[TASK on r2SCAN geometries] AlP (F-43m) with Ge on 1.56% of the P sites (3.8×10²⁰ cm⁻³), periodic array of neutral dopants, at the undoped r2SCAN lattice, site symmetry 3m, no spin-orbit coupling (remark: not checked against measurements; another form is close in energy, and other methods may prefer it; the valence band edge is ill-defined): theoretical mean energy of the lowest minority-spin Ge p level in the gap (above the valence band edge) = 0.17 eV, theoretical bottom of the lowest minority-spin Ge p level in the gap (above the valence band edge) = 0.07 eV, theoretical top of the lowest minority-spin Ge p level in the gap (above the valence band edge) = 0.33 eV, filling of the lowest minority-spin Ge p level in the gap = 100 %, share on Ge of the lowest minority-spin Ge p level in the gap = 31 %